First-principles data

[LDA] AlCu (space group Pm-3m), at 8 GPa: DOS near EF (about ±0.2 eV) = 0.307 states/eV per atom
[r²SCAN] AuInTe2 (space group P3m1): DOS near EF (about ±0.2 eV) = 0.199 states/eV per atom
[r²SCAN] NaTiAs (space group No. 129): DOS near EF (about ±0.2 eV) = 0.773 states/eV per atom, polycrystalline shear modulus in the Voigt-Reuss-Hill approximation = 24.24 GPa, Young's modulus (Voigt–Reuss–Hill average) = 62.45 GPa, single-crystal elastic constant C11 = 89.67 GPa, single-crystal elastic constant C12 = 28.29 GPa, single-crystal elastic constant C13 = 33.61 GPa
[r2SCAN+rVV10] NaCl-type tin antimonide: DOS near EF (about ±0.2 eV) = 0.387 states/eV per atom, average Fermi velocity = 14.32 10⁵ m/s
[revPBE] PtFe (space group No. 166): DOS near EF (about ±0.2 eV) = 0.735 states/eV per atom, average Fermi velocity = 4.566 10⁵ m/s, spin polarisation in the vicinity of the Fermi level = -50.89 %, maximum spin magnetic moment on a single atom = 2.894 μB; vs measured: PtFe (CuAuI type, P4/mmm): ordered moment = 2.8 μB (for Fe, 300 K, ordered, moment parallel to c, neutron diffraction)
[r²SCAN] CoPtPdNi (space group No. 47): DOS near EF (about ±0.2 eV) = 0.952 states/eV per atom, average Fermi velocity = 3.377 10⁵ m/s, spin polarisation in the vicinity of the Fermi level = -72.08 %, maximum spin magnetic moment on a single atom = 2.291 μB
[PBE] IrCuSbAs (space group No. 156), lattice fixed to that of CoCuSbAs: DOS near EF (about ±0.2 eV) = 0.625 states/eV per atom, average Fermi velocity = 5.321 10⁵ m/s
[PBEsol] Ta3Nb2C5 (space group C2/m), +2% biaxial strain in the (001) plane: DOS near EF (about ±0.2 eV) = 0.336 states/eV per atom, strain energy Es = 18.86 meV atom⁻¹, average in-plane stress (tensile positive) = 13.38 GPa
[WC] NiCuAl₄ (space group No. 123): DOS near EF (about ±0.2 eV) = 0.342 states/eV per atom
[PBE] BaNi₂PbSi (space group No. 107), lattice fixed to that of BaNi₂GeSi: DOS near EF (about ±0.2 eV) = 0.701 states/eV per atom
[r2SCAN+rVV10] SnGe₂C (space group No. 156): DOS near EF (about ±0.2 eV) = 0.394 states/eV per atom, average Fermi velocity = 8.088 10⁵ m/s
[LDA] ZrWSiN (space group No. 160), lattice fixed to that of ZrTaSiN: DOS near EF (about ±0.2 eV) = 0.662 states/eV per atom, average Fermi velocity = 3.253 10⁵ m/s
[revTPSS] CaCu5-type YCu₅, biaxially strained by -0.5% in the (0001) plane (remark: doubtful: the average over energy may be far from the value at the Fermi level itself, and can even change the other way): DOS near EF (about ±0.2 eV) = 0.554 states/eV per atom
[PBE] Ti₃AlB (space group No. 221), -3.6% [110] uniaxial strain: DOS near EF (about ±0.2 eV) = 0.610 states/eV per atom, strain energy Es = 14.95 meV atom⁻¹, uniaxial stress σ (positive in tension) = -8.616 GPa
[PBEsol] TaVC₂ (space group No. 156), lattice fixed to that of TaSiC₂: DOS near EF (about ±0.2 eV) = 0.818 states/eV per atom, average Fermi velocity = 3.053 10⁵ m/s, direction-averaged Drude plasma frequency = 4.710 eV, unscreened plasma energy in the basal plane = 3.624 eV, free-carrier plasma energy in the c direction = 6.348 eV, product of resistivity and electron mean free path, averaged over directions = 8.540 10⁻¹⁶ Ω m²
[vdW-DF-cx] NbWMo₂S₅Se₃, two-dimensional crystal, in-plane εxx = εyy = +2%: DOS near EF (about ±0.2 eV) = 0.289 states/eV per atom
[WC] WMoN₂ (space group No. 25): DOS near EF (about ±0.2 eV) = 0.523 states/eV per atom, average Fermi velocity = 5.381 10⁵ m/s
[GFN1-xTB (tight binding)] GeC3Si6 (space group Cm): DOS near EF (about ±0.2 eV) = 0.052 states/eV per atom
[TPSS] Ti₄CN₃ (space group No. 65), biaxially strained by -1% in the (100) plane: DOS near EF (about ±0.2 eV) = 0.355 states/eV per atom
[PBEsol] V₆GaSn (space group No. 200), AFM, alternating (111) planes: DOS near EF (about ±0.2 eV) = 1.658 states/eV per atom, maximum spin magnetic moment on a single atom = 0.002 μB, energy relative to the solution obtained from ferromagnetic initial spins = 1.36 meV per V atom
[optB88-vdW] Zr₄Al₂CN (space group No. 164), biaxially strained by -1.2% in the (0001) plane: DOS near EF (about ±0.2 eV) = 0.383 states/eV per atom
[PBEsol] TaMoS₄, two-dimensional crystal, in-plane εxx = εyy = +1.6%: DOS near EF (about ±0.2 eV) = 0.418 states/eV per atom, strain energy Es = 6.931 meV atom⁻¹, mean normal membrane stress (tension positive) = 2.419 N/m
[LDA (VWN)] digallium tritelluride (Ga₂Te₃) (space group No. 166): DOS near EF (about ±0.2 eV) = 0.357 states/eV per atom
[revPBE] LaGa₂ (space group No. 191), lattice fixed to that of SrGa₂: DOS near EF (about ±0.2 eV) = 0.575 states/eV per atom, average Fermi velocity = 4.780 10⁵ m/s
[PBE] Ta₂CTe₂, two-dimensional crystal: DOS near EF (about ±0.2 eV) = 0.201 states/eV per atom, mean 2D Young's modulus = 192.0 N/m
[LDA] Ta3NbC2N2 (space group P3m1), +1% uniaxial strain along [0001]: DOS near EF (about ±0.2 eV) = 0.597 states/eV per atom
[PBEsol] YRe₂SiC (space group No. 63): DOS near EF (about ±0.2 eV) = 0.436 states/eV per atom
[PBEsol] Mg₃Ag₄In (space group No. 166), biaxially strained by +1% in the (0001) plane: DOS near EF (about ±0.2 eV) = 0.252 states/eV per atom, strain energy Es = 1.900 meV atom⁻¹, average in-plane stress (tensile positive) = 1.677 GPa
[r²SCAN] NiBe₃ (space group No. 221): DOS near EF (about ±0.2 eV) = 0.300 states/eV per atom, average Fermi velocity = 8.749 10⁵ m/s
[revTPSS] rock-salt titanium mononitride, biaxially strained by +1.5% in the (001) plane: DOS near EF (about ±0.2 eV) = 0.427 states/eV per atom, average Fermi velocity = 7.007 10⁵ m/s, strain energy Es = 7.389 meV atom⁻¹, average in-plane stress (tensile positive) = 9.557 GPa
[PBEsol] BaTiTe₃ (space group No. 194): DOS near EF (about ±0.2 eV) = 0.433 states/eV per atom
[LDA] ZnReN₂ (space group No. 194): DOS near EF (about ±0.2 eV) = 0.260 states/eV per atom